Calculated properties

When NH₂NH adsorbed on Mo(110) with an Br precoverage of 6.2 nm⁻² (1.12 nm² cell) is calculated with rev-vdW-DF2, the shortest interfacial N–Mo bond, adsorbate N to surface Mo is 2.13 Å, the d_N–H of the adsorbed species is 1.03 Å and the N-N bond length of the adsorbed species is 1.45 Å.
When (CH₃)₃CNH₂ bound to the (001) face of β-Mo₂N terminated by both molybdenum and nitrogen is calculated with rev-vdW-DF2, the shortest interfacial N–Mo bond, adsorbate N to surface Mo is 2.28 Å, the C-C bond length of the adsorbed species is 1.53 Å and the d_C–N of the adsorbed species is 1.51 Å.